Calculations on rhombohedral ordered Cd0.5Hg0.5S (space group R3m, #160) (under an applied pressure of 1.5 GPa) with r2SCAN+D3(BJ)-ATM yield a volume of 24.8 Å³/atom.

With r2SCAN meta-GGA, we obtain for tetragonal La3O4I (space group P4/mmm, #123) a density of 5.986 g/cm³, a mean distance to the nearest neighbour of 2.522 Å, a lattice constant a of 4.145 Å, a lattice constant c of 9.809 Å and a mean distance from the I site to its 20 nearest neighbours of 3.952 Å.

Calculations on tetragonal InSb (indium antimonide) (space group P4/nmm, #129) with HSE06+D3(BJ) yield a calculated band gap of 0.00 eV. Experimentally, InSb (F-43m) has a band gap of 0.17 eV (298 K, direct).

Calculations on tetragonal HfZrSn2S8 (hafnium zirconium tin sulfide) (space group I-4m2, #119) with rev-vdW-DF2 (remark: doubtful) yield a hole mass (harmonic mean over directions) of 1.523 m_e.

Calculations on monoclinic InGa2AlSb2As2 (space group Cm, #8) (-3% strain applied along the [001] axis) with DFT-LDA yield a volume of 25.9 Å³/atom.

With rVV10, we obtain for monoclinic CoPO4 (space group C2/m, #12) a volume of 9.7 Å³/atom.

With GGA-PBEsol, we obtain for Ga6PAs4Sb (space group Pmm2) a calculated smallest direct gap of 0.290 eV.

Calculations on rhombohedral W3P2N (space group R32, #155) with HSE06 hybrid DFT (remark: doubtful: it includes the strain energy of another functional's geometry) yield an energy of mixing from WN and WP in the P-6m2 structure of 251.9 meV/atom.

Calculations on ScIn2AlN4 (space group Cmmm) with DFT-LDA (remark: doubtful) yield a hole mass (harmonic mean over directions) of 0.584 m_e.

Calculations on monoclinic Sn5Si7 (tin silicide) (space group Cm, #8) with GGA-PBEsol yield a formation energy of 0.22 eV/atom.

Calculations on monoclinic CaOBr (space group C2/m, #12) with r2SCAN+D3(BJ) yield a volume of 21.4 Å³/atom.

With GGA-PBEsol, we obtain for InAl4AsSb4 (space group R3m) (+0.75% uniaxial strain along [11-20]) a lowest optical phonon at the zone centre (negative if imaginary) of 29.51 cm⁻¹.